compound	symmetry	system	theory	remark	isotropic ²⁷Al hyperfine coupling a [MHz]	axial ²⁷Al hyperfine coupling b (A∥ = a + 2b) [MHz]
alpha-Al2O3	R-3c	Ga on Al's site next to Zr on Al's site, charge 0, spin 1/2, about C1 symmetry, nucleus: Al with 6 O at 1.80 to 2.00 Å, 3.25 Å from the atom with the most spin	r2SCAN on HSE06 geometries	this charge is never the stable one; the isotropic part lacks core polarization	14.7	0.80
aluminum nitride	-	vacancy on the aluminum sublattice next to a magnesium-on-aluminum substitution (V(Al)–Mg(Al)), charge -1, spin 3/2, about Cs symmetry, nucleus: Al with 4 N at 1.83 to 1.90 Å, 1.83 Å from the atom with the most spin, mean of 2 alike	DD-PBE0 on HSE06 geometries	the isotropic part lacks core polarization	-9.19	0.52